First-principles data

| Crystal | Symmetry | Functional | Remark | Result |
|---|---|---|---|---|
| AsIn$_4$S$_3$ | I4/mmm | DFT-r2SCAN | - | volume 22.3 Å³/atom |
| Ag$_2$HfO$_5$Ti | P$\bar{1}$ | DFT-r2SCAN | - | energy of formation -2.40 eV/atom |
| InSbSe3 | P21/m | r2SCAN+rVV10 | - | net moment 0.00 μB/atom |
| FeGaIr | Pnma | r2SCAN with spin-orbit coupling in second variation | - | orbital moment of the most magnetic atom in r2SCAN 0.065 μB |
| Ce1 H6 Sc1 | Pmma | the learned potential PET-OMATPES, at its own relaxed structure and not DFT's | - | volume in a learned potential, at its own relaxed structure 9.28 Å³ per atom; formation energy in a learned potential, at its own relaxed structures -0.568 eV per atom; energy above rivals in a learned potential, at its own relaxed structures 48 meV per atom |
| Cd$_3$Pr$_2$Sb$_4$ | I4/mmm | r2SCAN+rVV10 | 4f moments left out | net moment 0.00 μB/atom |
| FePdSnGeS4 | Pca21 | r2SCAN+rVV10 | - | volume 17.7 Å³/atom |
| As$_4$MoNb$_2$Zr | Pm | DFT-r2SCAN | - | shear modulus 75 GPa; Young's modulus 191 GPa |